According to r2SCAN, Al3Ru (P4_2/mnm, tetragonal) has a volume of 17.3 Å³/atom.

At the LDA level, Sc2Si3 (Imm2) shows a volume of 17.1 Å³/atom.